Simulation summary

According to r2SCAN+rVV10, TlLi2PSe4 in I-42m, tetragonal has an electron band mass of 1.10 m0.

At the r²SCAN level, RuNiCr in P21/m, monoclinic shows an average Bader volume of Cr of 10.0 Å³, an average Bader volume of Ni of 11.3 Å³ and an average Bader volume of Ru of 15.3 Å³.

At the GW (G0W0 from r2SCAN) level, V3GaO9 in C2/c, monoclinic shows a theoretical electronic band gap of 4.5 eV.

According to r²SCAN, Al2InAg6 in C2/c, monoclinic has a free-carrier plasma frequency of 6.70 eV, an rms Fermi velocity ⟨v_F²⟩^(1/2) of 10.4 ×10⁵ m/s, a product of resistivity and mean free path of 12.3 ×10⁻¹⁶ Ω m², a lowest free-carrier plasma energy of 5.98 eV, a largest principal plasma frequency of 7.46 eV and an electrical resistivity times electron mean free path (ρ·λ) for transport along the best axis of 10.5 ×10⁻¹⁶ Ω m².